{"formula": "SiOCH model surface of methylated a-SiO₂ (2.8 Si-CH₃/nm², 1.4 OH/nm²)", "case": "reaction O-H* + HfCpCl3 → O-Hf(C5H5)Cl2* + HCl (HfCpCl3 = trichloro(cyclopentadienyl)hafnium), A = 1.45 nm², P = 10 Pa", "xc": "transition-state theory on optB88-vdW//r2SCAN+rVV10", "remark": "r2SCAN+rVV10 missed its lab check on sticking probabilities; one patch of a glass that a learned potential made; the slab may have a lower form", "Arrhenius activation energy referenced to the adsorbed state at 250 °C [eV]": 0.29, "log10 of the surface reaction rate constant relative to the adsorbed state, k in s⁻¹, T = 250 °C": 10.0, "base-10 logarithm of the reverse rate coefficient in s⁻¹ at 250 °C": 8.7, "log10 of the reaction probability per surface collision at 250 °C": -1.3}
{"formula": "a-Si₃N₄ surface bearing 4.3 NH₂ groups and 4.3 NH groups per nm²", "case": "reaction N-H* + Ru(EtCp)(NC4H4) → N-Ru(EtCp)* + pyrrole (Ru(EtCp)(NC4H4) = (ethylcyclopentadienyl)(pyrrolyl)ruthenium) at a full inhibitor layer of acetylacetone (enol) (bound by Hacac + NH2* → C5H7O2* + NH3; 3.4 per nm²), less one molecule per cell,, A = 1.16 nm², P = 10 Pa", "xc": "transition-state theory on optB88-vdW//r2SCAN+rVV10", "remark": "not checked against measurements; its edge-sharing tetrahedra may be unusually reactive; one patch of a glass that a learned potential made; the slab has a lower form; with estimated vibrations", "Arrhenius activation energy referenced to the adsorbed state at 250 °C [eV]": 2.30, "log10 of the surface reaction rate constant relative to the adsorbed state, k in s⁻¹, T = 250 °C": -9.9, "base-10 logarithm of the reverse rate coefficient in s⁻¹ at 250 °C": 9.4, "−kB d ln k_des/d(1/T) of the gaseous product at 250 °C [eV]": 0.75, "lg(k_des/s⁻¹) for gaseous product desorption, T = 250 °C": 11.5, "log10 of the reaction probability per surface collision at 250 °C": -18.6}
{"formula": "bare Ru(0001)", "case": "reaction HfCp(NMe2)3 → C11H22HfN3* + H* (by C-H scission; HfCp(NMe2)3 = (cyclopentadienyl)tris(dimethylamido)hafnium) at a full inhibitor layer of C6H6 (bound by C6H6 → C6H6*; 2.5 per nm²), 1.57 nm² cell, gas at 10 Pa", "xc": "transition-state theory on optB88-vdW//r2SCAN+rVV10", "remark": "not checked against measurements; the inhibitors move aside, over an unknown barrier; with estimated vibrations", "Arrhenius activation energy referenced to the adsorbed state at 250 °C [eV]": 1.29, "log10 of the surface reaction rate constant relative to the adsorbed state, k in s⁻¹, T = 250 °C": -4.1, "log10 of the reaction probability per surface collision at 250 °C": -15.1}
{"formula": "a-Al₂O₃ (7.2 OH/nm²)", "case": "reaction C2H5O* + H2 → EtOH + H* at a full inhibitor layer of ethanol (bound by EtOH + OH* → C2H5O* + H2O; 5.4 per nm²), A = 1.11 nm², P = 10 Pa", "xc": "transition-state theory on optB88-vdW//r2SCAN+rVV10", "remark": "r2SCAN+rVV10 missed its lab check on layers' densities and losses; one patch of a glass that a learned potential made; the reference surface relaxed to a lower form; the slab has a lower form", "Arrhenius activation energy referenced to the adsorbed state at 250 °C [eV]": 1.49, "log10 of the surface reaction rate constant relative to the adsorbed state, k in s⁻¹, T = 250 °C": -3.0, "base-10 logarithm of the reverse rate coefficient in s⁻¹ at 250 °C": 12.7, "−kB d ln k_des/d(1/T) of the gaseous product at 250 °C [eV]": 0.72, "lg(k_des/s⁻¹) for gaseous product desorption, T = 250 °C": 11.2, "log10 of the reaction probability per surface collision at 250 °C": -18.6}
{"formula": "a-TiO₂ (4.1 OH/nm²)", "case": "reaction O-[C3H9Si]* + MoCl5 → O-MoCl4* + [C3H9Si]Cl at a full inhibitor layer of (dimethylamino)trimethylsilane (bound by SiMe3(NMe2) + H* → SiC3H9* + C2H7N; 3.4 per nm²), A = 1.46 nm², P = 10 Pa", "xc": "transition-state theory on optB88-vdW//r2SCAN+rVV10", "remark": "not checked against measurements; a surface atom is drawn up, over an unknown barrier; an unconfirmed saddle; one patch of a glass that a learned potential made; other bonds change too; with estimated vibrations", "Arrhenius activation energy referenced to the adsorbed state at 400 °C [eV]": 0.95, "log10 of the surface reaction rate constant relative to the adsorbed state, k in s⁻¹, T = 400 °C": 4.4, "base-10 logarithm of the reverse rate coefficient in s⁻¹ at 400 °C": 7.8, "log10 of the reaction probability per surface collision at 400 °C": -7.9}
{"formula": "Ge(100)-(2×1), with one H on each dimer atom", "case": "reaction Ge-H* + SiH2Cl2 → Ge-Cl* + SiH3Cl, 1.28 nm² cell, gas at 10 Pa", "xc": "transition-state theory on ωB97M-V//r2SCAN+rVV10", "remark": "r2SCAN+rVV10 missed its lab check on sticking probabilities", "Arrhenius activation energy referenced to the adsorbed state at 250 °C [eV]": 1.56, "log10 of the surface reaction rate constant relative to the adsorbed state, k in s⁻¹, T = 250 °C": -2.7, "base-10 logarithm of the reverse rate coefficient in s⁻¹ at 250 °C": -0.5, "log10 of the reaction probability per surface collision at 250 °C": -15.5}
{"formula": "bare TiN(100)", "case": "reaction Mo(NMe2)4 → C8H23MoN4* + H* (by C-H scission, on the surface's metal atoms; Mo(NMe2)4 = tetrakis(dimethylamido)molybdenum) at a full inhibitor layer of bis(dimethylamino)dimethylsilane (bound by SiMe2(NMe2)2 → SiC4H12N* + C2H6N*; 1.1 per nm²), 1.78 nm² cell, gas at 10 Pa", "xc": "transition-state theory on optB88-vdW//r2SCAN+rVV10", "remark": "not checked against measurements; its electronic state is in doubt; with estimated vibrations", "Arrhenius activation energy referenced to the adsorbed state at 250 °C [eV]": 1.67, "log10 of the surface reaction rate constant relative to the adsorbed state, k in s⁻¹, T = 250 °C": -8.1, "log10 of the reaction probability per surface collision at 250 °C": -19.0}
{"formula": "a-HfO₂ (6.7 OH/nm²)", "case": "reaction benzotriazole → C6H4N3* + H* (by N-H scission), A = 1.19 nm², P = 10 Pa", "xc": "transition-state theory on optB88-vdW//r2SCAN+rVV10", "remark": "r2SCAN+rVV10 missed its lab check on sticking probabilities; one patch of a glass that a learned potential made", "Arrhenius activation energy referenced to the adsorbed state at 250 °C [eV]": 0.07, "log10 of the surface reaction rate constant relative to the adsorbed state, k in s⁻¹, T = 250 °C": 12.0, "log10 of the forward rate per site in s⁻¹ at 250 °C, ignoring the reverse reaction": 4.3}
{"formula": "bare W(110)", "case": "reaction MoCl5 → MoCl4* + Cl* at a full inhibitor layer of methanesulfonic acid (bound by MeSO3H → CH3SO3* + ½ H2; 6.1 per nm²), less one molecule per cell,, 1.48 nm² cell, gas at 10 Pa", "xc": "transition-state theory on r2SCAN+rVV10", "remark": "not checked against measurements; from a constrained structure, not a true saddle; the inhibitors move aside, over an unknown barrier; with estimated vibrations", "Arrhenius activation energy referenced to the adsorbed state at 400 °C [eV]": 2.20, "log10(ν / s⁻¹) of the reaction out of the adsorbed state at 400 °C": 13.2, "log10 of the surface reaction rate constant relative to the adsorbed state, k in s⁻¹, T = 400 °C": -3.3, "base-10 logarithm of the reverse rate coefficient in s⁻¹ at 400 °C": -1.8, "log10 of the forward rate per site in s⁻¹ at 400 °C, ignoring the reverse reaction": -3.3}
{"formula": "clean Cu(111)", "case": "reaction BuCHCH2 → C6H11* + H* (by C-H scission; BuCHCH2 = 1-hexene), A = 0.88 nm², P = 10 Pa", "xc": "transition-state theory on r2SCAN+rVV10", "remark": "this method missed its lab check on sticking probabilities", "Arrhenius activation energy referenced to the adsorbed state at 250 °C [eV]": 0.75, "log10(ν / s⁻¹) of the reaction out of the adsorbed state at 250 °C": 12.7, "log10 of the surface reaction rate constant relative to the adsorbed state, k in s⁻¹, T = 250 °C": 5.5, "base-10 logarithm of the reverse rate coefficient in s⁻¹ at 250 °C": 6.8, "log10 of the reaction probability per surface collision at 250 °C": -3.4}